- AgCd (I41/amd): DFT (LDA) (remark: doubtful) mean Fermi velocity 13.09 10⁵ m/s